Crystal, Space group, System, Method, Remark, Result, expt.
Al3P2As, P3m1, -, rSCAN, -, average electron effective mass 0.32 m0, -
CoAlSi, F-43m, -, DFT (LDA), -, E_form -0.5 eV/atom, -
BaSr2Mg2As4, C2/m, -, DFT-HSE06, -, volume 28 Å³/atom, -
NbAl, Fd-3m, -, vdW-DF2, -, volume 18 Å³/atom, -
CaZnAsF, P4/nmm, -, DFT (LDA), -, average electron effective mass 0.23 m0, -
NbRuSi, P-6m2, keeping the NbRuGe lattice, DFT-HSE06, -, computed bandgap energy 0.0 eV, "unstrained NbRuSi (TiFeSi type, oI36, Ima2): band gap 0 eV (a metal, no gap)"
magnesium orthogermanate (Mg2GeO4), Cmc2_1, -, DFT-PBEsol, -, total (electronic + ionic) dielectric constant 20, -
TaPdAl, I4mm, -, DFT-PBEsol, -, "wavenumber of the lowest-lying optical phonon at the Brillouin zone centre (negative if imaginary) 123.5 cm⁻¹; ρab (phonon-limited, 300 K) 14.27 uOhm cm; phonon-limited electrical resistivity ρc at 300 K 15.52 uOhm cm; EPC constant λ 0.210; electron mean free path at 300 K 14.00 nm", -
Li2PbGeSe4, I-42m, -, DFT (LDA), -, hole conductivity effective mass (directional harmonic mean) 0.472 m0, -
HfZr2Nb6Mo3, Cmmm, -, DFT-r2SCAN, -, bulk modulus B0 156 GPa, -
MgCd2HgS4, Amm2, -, DFT-r2SCAN, -, calculated density 4.830 g/cm^3; ⟨dNN⟩ 2.503 Å; cell parameter a 4.134 Å; b 8.243 Å; unit-cell edge length c 11.66 Å; mean S-site bond distance (CN = 4) 2.528 Å, -
SrIn2Se4, I422, keeping the CaIn2Se4 lattice, DFT-HSE06, -, computed bandgap energy 2.6 eV, -
kesterite Ag2ZnSiS4, -, "uniaxially strained by +1.6% along [110], zero transverse strain", DFT-r2SCAN, -, wavenumber of the lowest-lying optical phonon at the Brillouin zone centre (negative if imaginary) 32.38 cm⁻¹, -
CdNiSnSe4, I-4, on the lattice of CdZnSnSe4, PBEsol+DMFT, -, maximum dynamically screened moment of a d shell in the paramagnetic state 0.760 Bohr magnetons; instantaneous d-shell moment (maximum over sites) 1.128 Bohr magnetons; QP mass enhancement 1.724, -
RuB, P-6m2, -, PET-OMAD-S (machine-learned potential), without LO-TO splitting, highest-frequency Γ mode without LO–TO splitting 574 cm⁻¹, -
Ba2CrNbS5O, I4mm, -, DFT (LDA), not the ground state, average DOS within approximately ±0.4 eV of the Fermi level 0.345 states/eV per atom; spin polarization near the Fermi level 40.25 %; maximum site-projected spin moment 2.775 Bohr magnetons, -
fcc gold, -, +1.5% uniaxial deformation along [111], DFT-HSE06, -, average DOS within approximately ±0.2 eV of the Fermi level 0.235 states/eV per atom; avg. Fermi velocity vF 16.32 10⁵ m/s; σ_uniaxial (tensile > 0) 1.668 GPa, -
YAuZnAl2, I4mm, -, MACE-MPA-0 (machine-learned potential), -, volume 19 Å³/atom, -
Zr2AlN, R-3m, -, PET-OMAD-S (machine-learned potential), -, second-order elastic constant C44 76.55 GPa; Poisson's ratio (Voigt–Reuss–Hill average) 0.261; aggregate compressional wave velocity VP 6.318 km/s; aggregate shear-wave velocity VS 3.594 km/s; Debye characteristic temperature from elastic data 471.2 K, -
FePtNi10, C2/m, -, HSE12, -, average DOS within approximately ±0.4 eV of the Fermi level 0.193 states/eV per atom; spin polarization near the Fermi level -1.42 %; maximum site-projected spin moment 3.502 Bohr magnetons, -
H3SBr, R3m, -3% uniaxial strain along [1-100], BEEF-vdW, doubtful: it relaxed to a cell whose proportions differ from the given one's by over 8%, volume 18 Å³/atom, -
TaGe, P213, -, DFT-r2SCAN, -, average DOS within approximately ±0.2 eV of the Fermi level 0.284 states/eV per atom, -
BaSeI, Immm, on the lattice of BaTeI, DFT-HSE06, -, computed bandgap energy 3.1 eV, -
NaAg3Br3I, Cm, -, DFT-PBEsol, -, bulk modulus B0 16 GPa, -
La2SbTe, R-3m, -, SevenNet-l3i5 (machine-learned potential), -, bulk modulus B0 50 GPa, -
Ti3In, I4/mmm, -, DFT-r2SCAN, -, volume 18 Å³/atom, -
ZrWSe4, P2/m, keeping the ZrTiSe4 lattice, vdW-DF3-opt2, -, average DOS within approximately ±0.2 eV of the Fermi level 0.644 states/eV per atom, -
InAl3P3Sb, Pmm2, "+3% (001) biaxial strain, out-of-plane dimension fixed", DFT (LDA), without LO-TO splitting, highest-frequency Γ mode without LO–TO splitting 396 cm⁻¹, -
Ga5P2As3, Cm, pressurized to 6 GPa, DFT-PBEsol, -, wavenumber of the lowest-lying optical phonon at the Brillouin zone centre (negative if imaginary) 64.12 cm⁻¹, -
LaCuSb, P6_3/mmc, -, DFT-r2SCAN, -, calculated density 7.232 g/cm^3; ⟨dNN⟩ 2.818 Å; cell parameter a 4.399 Å; unit-cell edge length c 8.883 Å; mean Cu-site bond distance (CN = 3) 2.540 Å, -
In2Al2As3Sb, Cm, -, r²SCAN+SOC, doubtful: it includes the strain energy of another functional's geometry, E_form -0.4 eV/atom, -
ZrNb2ReS8, P3m1, -, v2-sregTM, doubtful, net spin moment 0.1 Bohr magnetons per atom, -